* Os2Al2SrBa3O12 (Pn-3m, #224): DFT (r2SCAN) E_f -2.56 eV atom⁻¹
* Zr3O(10-11) (R-3m, #166): DFT (PBEsol) surface energy 1.80 J/m²